* BaAs2O6 in C2/c: SCAN calculated smallest direct gap 3.704 eV
* SbF<sub>4</sub> in P1, no. 1: vdW-DF-C09 calculated smallest direct gap 4.308 eV
* Pb2STe in Amm2: rev-vdW-DF2 (remark: doubtful: the gap is so narrow that the bands may be crossed or inverted) calculated smallest direct gap 0.497 eV
* Pb<sub>5</sub>SnSe<sub>6</sub> in P-3m1, no. 164, [0001] axis strained uniaxially by +2%: HSE calculated smallest direct gap 0.601 eV, energy relative to the unstrained cell 1.314 meV/atom, uniaxial stress, positive in tension 1.071 GPa
* cadmium telluride (CdTe) in P4<sub>2</sub>/mnm, no. 136, [001], [110] shear strain component = +2.25%: HSE calculated smallest direct gap 1.611 eV, hole mass (harmonic mean over directions) 0.309 m_e, energy relative to the unstrained cell 0.658 meV/atom, shear stress 0.247 GPa [experiment: unstrained CdTe (zincblende, F-43m): hole mass 0.66 m_e; unstrained CdTe (β, F-43m): band gap 1.44 eV (300 K)]
* tribromofluoromethane (CBr<sub>3</sub>F) in Pnma, no. 62, at p = 4.5 GPa: HSE06+D3(BJ) calculated smallest direct gap 4.671 eV, hole mass (harmonic mean over directions) 1.623 m_e
* BeHgSiSe<sub>4</sub> in I-4, no. 82, at the lattice parameters of BeHgGeSe<sub>4</sub>: HSE calculated smallest direct gap 2.141 eV
* TiSiO4 in Cmmm: GW (G0W0 from PBEsol) calculated smallest direct gap 2.944 eV
* Sr<sub>2</sub>CaBr<sub>6</sub> in C2/m, no. 12, [001] axis strained uniaxially by +1.5%: HSE06+D3 calculated smallest direct gap 5.478 eV, energy relative to the unstrained cell 0.583 meV/atom, uniaxial stress, positive in tension 0.401 GPa
* InAl<sub>4</sub>As<sub>4</sub>Sb in R3m, no. 160, under biaxial strain of +1% in the (0001) plane: HSE calculated smallest direct gap 1.278 eV, hole mass (harmonic mean over directions) 0.258 m_e, energy relative to the unstrained cell 2.230 meV/atom, mean in-plane stress, positive in tension 1.425 GPa
* LuAgMo<sub>2</sub>O<sub>8</sub> in P-3m1, no. 164, at p = 5 GPa: HSE calculated smallest direct gap 4.760 eV [experiment: LuAgMo2O8 (scheelite-type, I41/a) at ambient pressure: band gap 3.08 eV]
* Mg<sub>2</sub>AsN<sub>3</sub> in Cmc2<sub>1</sub>, no. 36: DD-r²SCANH calculated smallest direct gap 5.049 eV, median energy of the optical transitions 10.32 eV
* pyrite-type GeN<sub>2</sub>, [111] axis strained uniaxially by -2%: r²SCANh calculated smallest direct gap 4.525 eV, median energy of the optical transitions 10.05 eV
* C<sub>4</sub>H<sub>8</sub>N<sub>2</sub>O<sub>3</sub> in P2<sub>1</sub>, no. 4, at p = 3 GPa: HSE06+D3 calculated smallest direct gap 6.186 eV
* Ga<sub>4</sub>AlBAs<sub>6</sub> in P3m1, no. 156, under biaxial strain of -1% in the (11-20) plane: HSE calculated smallest direct gap 0.681 eV, energy relative to the unstrained cell 2.493 meV/atom, mean in-plane stress, positive in tension -1.847 GPa
* Na2In2S3Te in C2: GGA-PBEsol calculated smallest direct gap 1.725 eV